{"compound": "PuPaK2O6", "space_group": "P4/mmm", "method": "r²SCAN+U", "distance between the nearest plutonium and oxygen atoms [Å]": 2.12, "distance between the nearest protactinium and oxygen atoms [Å]": 2.16, "distance between the nearest potassium and oxygen atoms [Å]": 2.99}
{"compound": "NaNi2CoF8", "space_group": "Cmmm", "method": "r²SCAN+U", "distance between the nearest cobalt and fluorine atoms [Å]": 1.89, "distance between the nearest nickel and fluorine atoms [Å]": 1.98, "distance between the nearest sodium and fluorine atoms [Å]": 2.14}
{"compound": "Pt3RhFe", "space_group": "Cmcm", "method": "r2SCAN", "distance between the nearest iron and platinum atoms [Å]": 2.68, "distance between the nearest rhodium and platinum atoms [Å]": 2.70, "minimum Pt–Pt interatomic distance [Å]": 2.73}
{"compound": "La2Ta3O8S2", "space_group": "Pnnm", "method": "r2SCAN", "distance between the nearest tantalum and oxygen atoms [Å]": 1.84, "distance between the nearest tantalum and sulfur atoms [Å]": 2.45, "distance between the nearest lanthanum and oxygen atoms [Å]": 2.47}
{"compound": "K4SrPu3O12", "space_group": "R-3", "method": "r²SCAN+U", "distance between the nearest plutonium and oxygen atoms [Å]": 1.90, "distance between the nearest strontium and oxygen atoms [Å]": 2.42, "distance between the nearest potassium and oxygen atoms [Å]": 2.86}
{"compound": "La3Co4Sn4", "space_group": "C2/m", "method": "r2SCAN", "distance between the nearest cobalt and tin atoms [Å]": 2.51, "distance between the nearest lanthanum and cobalt atoms [Å]": 3.19}
{"compound": "PuB2", "space_group": "P6/mmm", "method": "r2SCAN", "minimum B–B interatomic distance [Å]": 1.84, "distance between the nearest plutonium and boron atoms [Å]": 2.73}
{"compound": "PaPtNa2O6", "space_group": "R-3", "method": "r2SCAN", "distance between the nearest platinum and oxygen atoms [Å]": 1.96, "distance between the nearest protactinium and oxygen atoms [Å]": 2.15, "distance between the nearest sodium and oxygen atoms [Å]": 2.40}
{"compound": "HfGaNaBr6", "space_group": "P-31c", "method": "r²SCAN+rVV10", "distance between the nearest hafnium and bromine atoms [Å]": 2.62, "distance between the nearest sodium and bromine atoms [Å]": 2.90, "distance between the nearest gallium and bromine atoms [Å]": 3.07}
{"compound": "Ni4SrP3", "space_group": "P4/mmm", "method": "r2SCAN", "distance between the nearest nickel and phosphorus atoms [Å]": 2.22, "distance between the nearest strontium and phosphorus atoms [Å]": 3.20}
{"compound": "Sn4CuCoSr2", "space_group": "Amm2", "method": "r2SCAN", "distance between the nearest cobalt and tin atoms [Å]": 2.57, "distance between the nearest copper and tin atoms [Å]": 2.57, "distance between the nearest strontium and tin atoms [Å]": 3.46}
{"compound": "PaLaK2Se4", "space_group": "P2/m", "method": "r²SCAN+rVV10", "distance between the nearest protactinium and selenium atoms [Å]": 2.94, "distance between the nearest lanthanum and selenium atoms [Å]": 3.02, "distance between the nearest potassium and selenium atoms [Å]": 3.26}